trigonal NaHf2N3 (space group No. 164), Ag_Na, sublattice concentration 1/4 by PBEsol -> substitution energy E_sub 2.29 eV
Sc2TiZnN (space group P2/m), Ga substituting for Zn, 1 in 6 by WC (remark: doubtful: it includes the strain energy of another functional's geometry) -> substitution energy E_sub -0.96 eV
Heusler TiCu2Al, Si_Al, sublattice concentration 1/8 by PET-OMAD-S (machine-learned potential) -> substitution energy E_sub 0.38 eV
rhombohedral Ba2LaRuO6 (space group No. 148), F_O, sublattice concentration 1/18 by optB88-vdW (remark: not the ground state; doubtful: it includes the strain energy of another functional's geometry) -> substitution energy E_sub -1.39 eV